Calculated properties

When C interstitial defect in the vicinity of the nitrided SiO2/4H-SiC{0001} polar-face interface (0.4 Å into the 4H-SiC from interface 1, the Si face, (0001), of 4H-SiC against nitrided SiO2, bonded to 4 Si at charge +2, bonded to 4 Si at charge -2) is calculated with TASK (remark: one site in one model; the defect moves or rebonds away from this site; a charge may be bound only by the small cell; its depth differs with its charge; the same calculation in HSE06 missed its lab check), the thermodynamic transition level ε(+2/+1) relative to the 4H-SiC valence band maximum is 0.30 eV. When interstitial C near the interface of Al2O3 on 4H-SiC(0001) (4.0 Å into the amorphous Al2O3 from interface 2, the C face, (000-1), of 4H-SiC against Al2O3, bonded to 1 Al + 2 O at charge +2, bonded to 5 Al at charge -4) is calculated with HSE06 hybrid DFT (remark: one site in one model; a metastable level; not converged with the cell's size; this method missed its lab check), the thermodynamic transition level ε(+2/+1) relative to the 4H-SiC valence band maximum is 1.09 eV, the EC − ε(+2/+1) of 4H-SiC is 2.05 eV, the +2/+1 trap level above the valence band edge of amorphous Al2O3 is 3.17 eV and the thermodynamic transition level (+2/+1), energy below the conduction band minimum of amorphous Al2O3 is 2.27 eV.